Simulation summary

Formula & Space group & Case & Functional & Remark & Hole effective mass (harmonic mean over directions) [m₀] \\
\hline
CdMnS₂ & Cm & +1.2% uniaxial deformation along [100] & LDA & doubtful & 0.777 \\